| formula | symmetry | theory | calculated density [g/cm³] | formation energy ΔEcp relative to the most competing phases [meV per atom] | cohesion energy [eV/atom] |
|---|---|---|---|---|---|
| La10Se19 | P42/n, no. 86 | r²SCAN+rVV10 | 6.27 | -5 | 5.33 |